First-principles data

unsupported 5-cation-layer (111) slab cleaved from ferroelectric o-HfO2 (Pca21), polar c axis, F⁻ adsorption on the positive face and H⁺ adsorption on the negative face, 1 of each per 45 Å² surface cell; one-shot HSE06 on r2SCAN+rVV10 orbitals and geometries (remark: not checked against measurements; sensitive to the arrangement of H); change in ionization potential relative to the bare film (from the bulk VBM, averaged over both surfaces) -0.17 eV
unsupported 2-cation-layer (111) slab cleaved from ferroelectric o-ZrO2 (Pca21), polar along c, added OH⁻/H⁺ ion pairs at 1 per 46 Å² cell, anion on the positive face and cation on the negative; one-shot HSE06 on r2SCAN+rVV10 orbitals and geometries (remark: not checked against measurements; sensitive to the arrangement of H); change in ionization potential relative to the bare film (from the bulk VBM, averaged over both surfaces) -0.52 eV